Relaxed structures from a DFT study of interstitial H in amorphous In-Al-Zn oxide (In:Al:Zn = 3:1:2)

They can include metastable forms and reference structures, such as a clean host or a free molecule. Learned potentials proposed many of the starting structures, and made any amorphous part.

A periodic cell (Al11HIn33O88Zn22, charge -1), relaxed in HSE06:
155
Lattice="12.4592 0 0 0 12.4592 0 0 0 12.4592" pbc="T T T"
In 2.655 0.092 0.043
In 5.872 10.552 0.044
Zn 12.19 9.775 0.132
O 7.695 12.058 0.107
In 4.434 3.377 0.157
Zn 8.927 10.4 0.247
O 4.815 12.362 0.309
Zn 10.582 7.174 0.382
O 1.76 10.668 0.442
O 11.126 5.326 0.482
Zn 11.943 12.354 0.639
Al 0.394 4.951 0.702
Zn 8.793 0.939 1.017
O 5.911 2.015 0.963
O 0.331 3.216 1.102
O 8.319 4.101 1.425
O 11.517 8.451 1.418
O 1.317 6.075 1.61
O 8.874 7.003 1.642
O 2.909 8.768 1.669
O 1.876 0.82 1.817
O 10.556 0.81 1.759
O 3.407 4.054 1.789
In 3.366 6.75 1.751
Al 5.728 0.452 1.888
O 5.357 5.777 1.873
Zn 2.084 2.733 1.979
O 12.161 11.043 2.079
O 9.072 10.197 2.219
O 5.975 11.093 2.207
Zn 7.097 2.91 2.26
In 9.847 5.087 2.459
Zn 0.256 7.307 2.527
In 7.073 6.568 2.637
In 1.535 10.126 2.569
O 7.561 0.995 2.706
In 11.852 2.038 2.904
In 9.998 8.449 2.99
O 4.544 0.726 3.169
O 6.143 8.263 3.229
In 10.506 11.517 3.292
O 11.005 6.615 3.414
In 7.287 10.013 3.485
O 10.791 3.628 3.647
In 4.558 4.793 3.579
Zn 2.496 0.65 3.68
Zn 4.576 11.207 3.663
O 1.238 2.327 3.839
O 6.141 3.248 3.825
O 3.573 6.745 3.847
O 1.045 8.493 3.764
O 8.335 5.471 3.999
O 2.655 11.117 3.981
O 11.474 0.552 4.404
Al 7.889 0.755 4.457
O 1.254 5.117 4.502
O 10.792 9.793 4.519
O 8.572 11.563 4.529
O 8.511 8.469 4.646
O 3.562 3.447 4.727
Zn 11.971 5.66 4.811
Al 1.845 3.565 4.916
In 4.902 1.898 5.009
In 4.952 7.986 4.962
O 5.642 10.188 4.956
O 5.726 5.633 5.116
Zn 2.032 6.967 5.081
O 6.373 0.493 5.267
Zn 12.386 8.969 5.253
O 8.636 2.135 5.408
In 7.297 4.065 5.356
O 3.242 0.657 5.622
Zn 10.403 3.267 5.556
In 9.041 6.69 5.706
O 3.146 8.85 5.941
O 0.218 7.235 6.043
O 10.594 5.215 6.106
In 9.301 10.006 6.109
In 2.625 10.954 6.156
O 0.513 10.515 6.275
In 11.955 0.096 6.354
O 1.702 3.277 6.633
In 6.041 11.444 6.622
O 5.845 3.165 6.708
O 7.895 5.41 6.844
O 2.892 6.106 6.815
O 5.358 7.414 6.994
O 10.092 11.798 6.958
O 11.071 2.123 7.072
In 5.131 5.242 7.132
O 9.915 8.142 7.05
O 7.431 10.044 7.441
O 1.23 0.165 7.493
In 9.155 1.22 7.478
In 2.808 1.633 7.484
Al 2.048 4.75 7.589
In 11.715 6.39 7.638
O 4.221 11.19 7.562
In 3.377 7.948 7.82
O 7.234 0.396 7.901
Zn 0.243 9.936 8.072
Zn 6.567 8.324 8.198
O 0.476 4.895 8.312
Zn 6.481 2.353 8.384
O 3.546 4.234 8.389
Zn 12.073 3.132 8.494
O 8.472 2.907 8.721
O 2.088 9.432 8.841
In 8.288 5.141 8.858
O 12.101 8.185 8.928
O 6.161 5.004 9.031
O 10.287 5.915 9.111
In 9.891 8.134 9.205
O 4.837 8.702 9.215
In 7.791 11.305 9.198
O 7.885 7.413 9.268
O 1.071 2.197 9.401
H 3.698 4.324 9.35
O 12.043 11.145 9.439
In 1.003 0.13 9.626
O 2.22 6.853 9.598
O 9.39 10.115 9.647
In 4.122 10.659 9.598
O 9.543 0.289 9.738
Al 1.171 8.251 9.836
Zn 3.696 1.605 9.889
O 5.578 1.961 10.045
Al 10.51 11.329 10.225
Zn 9.562 2.169 10.302
O 11.204 3.218 10.448
O 6.08 11.365 10.367
O 2.92 12.165 10.365
Al 5.634 5.179 10.672
O 3.915 4.836 10.914
Zn 10.603 5.013 10.883
Al 2.513 5.896 11.047
Zn 4.671 7.949 10.996
O 8.606 5.101 11.113
O 9.878 7.862 11.284
In 0.742 2.732 11.384
O 5.999 6.71 11.408
In 7.892 7.405 11.438
In 6.484 0.946 11.511
O 1.024 8.684 11.503
O 1.163 4.884 11.568
O 0.502 0.644 11.685
O 2.961 2.17 11.733
O 4.076 9.697 11.655
O 6.248 4.053 11.839
O 8.387 2.195 11.886
O 10.703 11.004 11.971
O 3.152 7.183 12.098
Al 7.936 3.884 12.19
O 7.407 9.226 12.314
Al 2.552 9.083 12.431

A periodic cell (Al11HIn33O88Zn22, charge -1), relaxed in r2SCAN:
155
Lattice="12.4592 0 0 0 12.4592 0 0 0 12.4592" pbc="T T T"
In 2.737 0.127 0.013
O 7.575 12.152 0.161
In 4.485 3.501 0.287
Zn 8.863 10.506 0.314
O 4.869 12.368 0.309
Zn 10.667 7.386 0.42
O 1.652 10.648 0.431
O 11.097 5.475 0.491
Al 0.357 5.056 0.682
Zn 11.946 12.297 0.746
Zn 8.779 1.033 0.907
O 5.935 2.063 0.964
O 0.261 3.312 1.1
O 8.333 4.111 1.404
O 11.607 8.71 1.443
O 1.242 6.199 1.582
O 8.885 7.115 1.614
O 2.874 8.702 1.636
O 10.497 0.837 1.692
O 3.276 4.283 1.742
In 3.346 6.658 1.688
Al 5.962 0.425 1.813
O 5.42 5.683 1.825
O 2.476 0.931 1.913
Zn 2.064 2.825 1.97
O 9.124 10.339 2.247
O 6.05 11.074 2.18
Zn 7.091 2.963 2.289
In 9.835 5.226 2.392
In 1.513 10.031 2.535
O 0.049 11.625 2.536
H 3.821 0.882 2.628
Zn 0.219 7.366 2.574
O 7.613 1.025 2.697
In 7.062 6.592 2.661
In 11.596 2.205 2.843
In 9.996 8.559 3.004
O 4.7 0.723 3.115
O 6.12 8.317 3.13
In 10.494 11.665 3.391
Zn 1.569 0.335 3.509
O 10.994 6.734 3.455
In 7.304 10.032 3.527
O 1.026 2.432 3.617
In 4.561 4.8 3.587
Zn 4.626 11.174 3.561
O 10.736 3.837 3.695
O 3.573 6.752 3.801
O 6.117 3.233 3.864
O 0.96 8.539 3.858
O 2.805 10.939 3.873
O 8.388 5.538 3.983
O 1.255 5.211 4.395
Al 7.889 0.804 4.468
O 11.134 0.872 4.486
O 3.437 3.37 4.487
O 10.813 9.882 4.518
O 8.504 8.523 4.633
O 8.552 11.601 4.597
Al 1.725 3.59 4.743
Zn 11.945 5.624 4.798
Zn 1.992 7.062 4.942
In 4.988 7.984 4.908
O 5.824 5.753 4.968
O 5.629 10.172 4.963
O 6.344 0.507 5.207
In 4.837 1.956 5.216
In 7.418 4.073 5.284
O 1.592 0.235 5.379
O 8.639 2.188 5.411
Zn 12.24 8.888 5.401
Zn 10.474 3.239 5.596
In 9.103 6.746 5.713
O 3.077 8.619 5.941
In 2.482 10.721 5.985
O 0.301 7.167 6.085
In 9.318 10.108 6.139
O 10.625 5.222 6.16
In 12.105 0.188 6.298
O 1.486 3.178 6.41
O 0.412 10.426 6.386
In 5.991 11.492 6.605
O 5.963 3.271 6.672
O 7.869 5.484 6.818
In 2.702 1.392 6.964
O 5.432 7.479 6.953
O 9.954 8.24 7.001
O 10.207 11.849 6.995
O 11.107 2.167 7.149
In 5.359 5.319 7.051
O 3.248 5.694 7.15
O 7.421 10.101 7.436
O 4.058 11.295 7.4
In 9.197 1.23 7.482
Al 2.207 4.307 7.618
In 11.902 6.247 7.702
O 1.176 0.178 7.808
In 3.42 7.781 7.843
O 7.239 0.441 7.889
O 3.349 3.121 8.241
Zn 6.611 8.38 8.191
Zn 0.254 10.083 8.207
Zn 6.463 2.432 8.381
O 0.68 4.765 8.382
Zn 12.132 3.08 8.573
O 8.478 2.937 8.712
In 8.33 5.154 8.833
O 2.134 9.454 8.833
O 12.138 8.163 8.898
O 6.178 4.977 8.99
O 10.352 5.903 9.085
In 9.958 8.143 9.15
O 7.935 7.425 9.228
O 4.857 8.752 9.167
In 7.792 11.331 9.194
O 2.263 6.877 9.546
In 4.011 10.691 9.486
O 1.13 2.24 9.59
O 9.399 10.123 9.678
O 12.111 11.05 9.749
In 1.012 0.171 9.831
O 9.566 0.308 9.785
Al 1.204 8.257 9.777
O 5.434 2.001 9.936
Zn 3.518 2.533 10.005
Zn 9.559 2.213 10.283
Al 10.492 11.341 10.3
O 6.043 11.383 10.323
O 2.951 12.2 10.398
O 11.176 3.274 10.497
Al 5.585 5.174 10.602
O 3.882 4.775 10.836
Zn 10.602 5.111 10.911
Zn 4.681 7.982 10.947
Al 2.517 5.871 10.973
O 8.603 5.143 11.105
O 9.956 7.797 11.235
O 5.999 6.723 11.315
In 6.33 0.972 11.405
In 7.929 7.4 11.419
In 0.66 2.791 11.496
O 1.038 8.617 11.46
O 1.118 4.967 11.553
O 4.032 9.703 11.632
O 8.339 2.223 11.819
O 6.236 4.075 11.783
O 0.565 0.683 11.902
O 2.954 2.304 11.875
O 3.176 7.15 12.041
O 10.683 11.049 12.077
Al 7.917 3.91 12.164
O 7.454 9.265 12.26
Zn 12.226 9.794 12.312
Al 2.538 9.044 12.407
In 5.849 10.531 12.436

A periodic cell (Al11HIn33O88Zn22, charge -1), relaxed in HSE06:
155
Lattice="12.4592 0 0 0 12.4592 0 0 0 12.4592" pbc="T T T"
In 2.738 0.125 0.01
O 7.535 12.189 0.235
In 4.484 3.468 0.282
Zn 8.854 10.528 0.346
O 4.868 12.346 0.293
Zn 10.59 7.358 0.431
O 1.663 10.639 0.449
O 11.087 5.462 0.498
Al 0.347 5.047 0.675
Zn 11.954 12.3 0.743
Zn 8.791 1.075 0.919
O 5.942 2.045 0.947
O 0.264 3.304 1.088
O 8.329 4.107 1.409
O 11.567 8.683 1.426
O 1.241 6.173 1.583
O 2.865 8.68 1.636
O 10.514 0.843 1.696
O 3.301 4.276 1.726
In 3.336 6.64 1.693
O 8.88 7.114 1.658
Al 6.022 0.386 1.772
O 2.494 0.931 1.905
O 5.421 5.71 1.86
Zn 2.067 2.826 1.962
O 6.066 11.038 2.172
Zn 7.068 2.954 2.29
O 9.134 10.333 2.27
In 9.82 5.219 2.412
Zn 0.211 7.377 2.529
In 1.548 10.038 2.544
O 0.056 11.604 2.53
H 3.879 0.873 2.598
O 7.633 1.035 2.704
In 7.066 6.598 2.67
In 11.593 2.199 2.865
In 10.001 8.555 3.023
O 4.749 0.709 3.075
O 6.148 8.307 3.19
O 10.995 6.73 3.434
In 10.508 11.656 3.393
Zn 1.579 0.342 3.499
In 7.311 10.032 3.547
O 1.023 2.445 3.607
In 4.567 4.809 3.596
Zn 4.651 11.199 3.566
O 10.718 3.821 3.689
O 3.584 6.757 3.8
O 0.954 8.539 3.829
O 6.117 3.239 3.875
O 2.827 10.931 3.883
O 8.373 5.546 4
O 1.256 5.223 4.402
Al 7.885 0.808 4.471
O 11.15 0.847 4.481
O 3.439 3.374 4.458
O 10.815 9.886 4.524
O 8.527 8.531 4.649
O 8.551 11.604 4.599
Al 1.733 3.604 4.725
Zn 11.953 5.672 4.797
Zn 1.991 7.074 4.928
In 4.979 7.985 4.921
O 5.801 5.731 5.008
O 5.639 10.184 4.968
O 6.344 0.518 5.213
In 4.836 1.966 5.228
In 7.392 4.088 5.295
O 1.578 0.219 5.367
O 8.631 2.195 5.416
Zn 12.27 8.914 5.388
Zn 10.466 3.276 5.606
In 9.093 6.754 5.729
O 3.077 8.627 5.944
In 2.494 10.737 5.986
O 10.627 5.252 6.149
O 0.292 7.184 6.09
In 9.327 10.115 6.14
In 12.113 0.186 6.301
O 1.492 3.194 6.388
O 0.438 10.43 6.406
In 5.996 11.5 6.601
O 5.956 3.28 6.685
O 7.884 5.478 6.822
In 2.695 1.42 6.927
O 5.415 7.476 6.953
O 9.939 8.252 7.01
O 10.209 11.861 6.981
O 11.097 2.174 7.139
In 5.336 5.314 7.071
O 3.242 5.703 7.166
In 9.196 1.239 7.443
O 7.422 10.12 7.434
O 4.078 11.257 7.403
Al 2.192 4.317 7.609
In 11.892 6.257 7.697
O 1.187 0.224 7.796
In 3.412 7.787 7.839
O 7.259 0.439 7.879
O 3.317 3.131 8.24
Zn 6.598 8.398 8.172
Zn 0.262 10.059 8.222
Zn 6.482 2.411 8.376
O 0.659 4.771 8.353
Zn 12.12 3.083 8.581
O 8.485 2.932 8.694
In 8.322 5.147 8.83
O 2.136 9.428 8.835
O 12.14 8.15 8.915
O 6.176 4.993 8.998
O 10.337 5.906 9.069
In 9.954 8.136 9.147
O 7.927 7.439 9.205
O 4.843 8.753 9.165
In 7.815 11.34 9.184
In 4.018 10.683 9.484
O 1.103 2.239 9.605
O 2.273 6.867 9.559
O 9.412 10.117 9.664
O 12.109 11.089 9.723
In 1.028 0.179 9.816
O 9.542 0.286 9.812
Al 1.212 8.239 9.787
O 5.456 2.002 9.945
Zn 3.544 2.572 10
Zn 9.54 2.205 10.273
Al 10.497 11.333 10.302
O 6.075 11.385 10.322
O 2.938 12.152 10.406
O 11.161 3.268 10.499
Al 5.589 5.174 10.613
O 3.886 4.77 10.836
Zn 10.578 5.103 10.906
Zn 4.643 7.96 10.933
Al 2.515 5.856 10.983
O 8.581 5.131 11.086
O 9.921 7.766 11.224
O 5.993 6.73 11.308
In 6.32 0.961 11.411
In 7.896 7.437 11.361
In 0.642 2.781 11.498
O 1.112 4.955 11.549
O 1.049 8.623 11.46
O 4.042 9.684 11.643
O 8.335 2.231 11.819
O 6.224 4.089 11.809
O 0.583 0.676 11.897
O 2.969 2.289 11.861
O 3.17 7.131 12.052
O 10.687 11.039 12.075
Al 7.909 3.913 12.169
O 7.458 9.285 12.244
Zn 12.226 9.771 12.339
Al 2.541 9.042 12.415
In 5.841 10.52 12.429
